Computed values

Co₂PtNi₂(001) slab (C2/m), d_slab = 4.0 Å by HSEsol (remark: doubtful: it includes the strain energy of another functional's geometry) → specific surface energy 2.30 J/m²
CsAcSSe(112̄0) slab (R3m), d_slab = 6.7 Å by TASK (remark: doubtful) → calculated Eg^dir 3.515 eV
Sc4Ir3 (R-3m), (0001) surface, 21.9 Å film by mBEEF → work function Φ 2.94 eV
rutile GeO₂ (P4₂/mnm), Te_O, 1/32 substitution by r²SCAN50 → calculated largest energy gap near the Fermi level 4.634 eV, calculated energy gap between occupied and unoccupied states 4.634 eV [experimental value: undoped GeO2 (rutile, P42/mnm): optical gap 5.35 eV (direct-allowed transition)]
Ta₄TiNb₄ (Fmmm) by MS-B86bl → density of states within about 0.4 eV of the Fermi energy 1.442 states/eV per atom
PdAgTl₂Cl₆ (Fm3̄m), neutral Vac_Tl, calculated in a cell of 40 atoms by DFT-PBEsol → density of states within about 0.4 eV of the Fermi energy 0.223 states/eV per atom
PdAu6 (P4/mmm), Hg substituting for Au (10-fold site), 1 in 24 by rev-vdW-DF2 → density of states within about 0.4 eV of the Fermi energy 0.303 states/eV per atom
Mg₂In₉Sn (P4/mmm), Al_Mg, 1/4 substitution by DFT (LDA) (remark: doubtful: it includes the strain energy of another functional's geometry) → ΔE_sub 0.68 eV